Os4Sb4Te3S [P1, no. 1] / B3LYP (remark: doubtful: it includes the strain energy of another functional's geometry) / energy of mixing from OsSbTe and OsSbS in the P21/c structure 41.28 meV/atom